First-principles data

- OH-terminated MgO(111) with a bridging OH density of 13.1 nm⁻², F atom (bonded to W; one of 6 alike) of intact adsorbed WF6, surface coverage 1.09 nm⁻²: r²SCAN on r²SCAN+rVV10 geometries (remark: at best metastable, as a reacted form is lower; a bond of the surface opens; less sure, as electrons probably drifted into a level that the hole pulls down) QTAIM charge of F in the presence of the core hole, including the hole's charge 0.06 e, change in adsorbate Bader electron population from the ground state to the core-hole state (overestimates electron transfer) 0.31
- fluorinated (-111) face of monoclinic-phase HfO2 carrying 18.3 fluorine atoms per square nanometer, surface F atom (bonded to Hf, and to Al of the adsorbate; 0.1 Å above the adsorbate-free surface's top heavy atom) beside intact adsorbed AlMe3, surface coverage 0.76 nm⁻²: r²SCAN on r²SCAN+rVV10 geometries (remark: the surface is metastable, as it has a lower form; partly dissociated, with a bond stretched by over 18%; at best metastable, as a reacted form is lower; a bond of the surface opens) ground-state Bader charge of F -0.81 e, QTAIM charge of F in the presence of the core hole, including the hole's charge -0.04 e